First-principles data

When rhombohedral NaLiAs2F12 in R-3m (pressure: 3 GPa) is calculated with PET-MAD-S 1.6 (machine-learned potential), the volume per atom is 13 Å3/atom.